{"formula": "Ag2HgSnSTe3", "sg": "Cm", "xc": "TM", "cell volume per atom [Å³/atom]": 30}